DFT results

## adsorbed F atom on free-standing monolayer 2H-MoS$_2$ under 2% biaxial compressive strain
r2SCAN+rVV10 results
remark: not checked against measurements
binding energy of the free neutral atom to the sheet (positive if bound): 1.37 eV